DFT results

According to DFT-PBEsol, rhombohedral RhFeNi₂O₆ [R3] (R3 ordering, 75% unlike pairs) (remark: doubtful) has a near-E_F spin polarization of -10.78 %.